DFT results

pristine (10-10) facet of β-phase Si<sub>3</sub>N<sub>4</sub>, surface N atom (bonded to 3 Si; 2.0 Å below the adsorbate-free surface's top heavy atom; one of 2 alike) beside reacted AlMe3 (split into CH3Al (on N) and 2 × CH3 (on Si)), coverage 0.76 per nm²
functional: PBEsol ΔSCF on r2SCAN+rVV10 geometries
remark: its lab check passed, but had no case like this; other products may be lower
core-level N 1s binding energy (from the vacuum level of the adsorbate-free surface, calibrated to one measured line): 403.51 eV
core-level N 1s binding-energy shift (relative to the substrate's own line): -0.15 eV